Computed values

Calculations on Si3CGe2(100) surface in Imm2 (9.0 Å film) with GGA-PBE (remark: doubtful: it includes the strain energy of another functional's geometry) yield a surface energy γ of 0.94 J/m^2.
Calculations on an antimony atom occupying a tellurium lattice site in K2MnTe2 in Ibam (12.5% Sb) with revPBE yield a total magnetization of the cell of 19 μB and a maximum local spin moment of 4.534 μB.
With r²SCAN, we obtain for Zr3C2(0001) surface in R-3c (5.4 Å film) a surface energy γ of 2.51 J/m^2.
Calculations on Zr2TiN3(10-10) surface in P-3m1 (10.9 Å film) with LDA (remark: doubtful: it includes the strain energy of another functional's geometry) yield a surface energy γ of 3.09 J/m^2.
Calculations on BeZnO2(110) surface in I-42d (4.6 Å film) with GGA-PBE yield an IP of 6.24 eV.
Calculations on a free-standing 2D crystal of ordered MoS1.5Se0.5 in Pm (4 layers) with LDA (remark: doubtful) yield a conduction band minimum below the vacuum level of 5.82 eV.
With PBE+D3(BJ), we obtain for a free-standing 2D crystal of InSbSeTe2 in R3m (1 layer) a formation energy of -0.13 eV/atom.
Calculations on NbTi3O8 in Cmmm with r²SCAN (remark: doubtful) yield an electronic DOS in a window of about ±0.4 eV centered on the Fermi energy of 0.364 states/eV per atom.